DFT results

| Crystal | System | Functional | Remark | Result |
|---|---|---|---|---|
| (Ta, Li) co-doped TiO2 in the α-PbO2 structure (3 Ta and 1 Li on Ti sites per 16 f.u.) | minimum-energy configuration among those examined, symmetry C2, at zero applied stress | r²SCAN+rVV10 | not checked against measurements; the α-PbO2-type cell's phonons weren't tested | avg. bond distance for Ti 1.938 angstrom; effective number of neighbours coordinating titanium 5.4; avg. bond distance for Ta 1.968 angstrom; effective number of neighbours coordinating tantalum 5.7; avg. bond distance for Li 2.065 angstrom; effective number of neighbours coordinating lithium 5.6 |
| zinc-blende gallium arsenide | Sn_Ga–Vac_As pair, charge +1, spin 1/2, about Cs symmetry, nucleus: Ga with 4 As at 2.45 to 2.47 Å, 4.15 Å from the atom with the most spin | r²SCAN on HSE06 geometries | this charge is never the stable one | net unpaired spin inside the atomic Voronoi polyhedron 0.026 electrons |